| Formula | Symmetry | Case | Method | A({100})/A_total from the Wulff construction [%] |
|---|---|---|---|---|
| fluorite-type CoSi2 | Fm-3m | - | r2SCAN meta-GGA | 1.1 |
| wolframite-type indium orthoniobate | - | face: (1 0 0) | r2SCAN+rVV10 | 0.0 |
| orthorhombic Ba2SiO4 | Pnma | face: (1 0 0) | r2SCAN meta-GGA | 1 |
| Sc4Sn3 | I-43d | - | r2SCAN+rVV10 | 12.6 |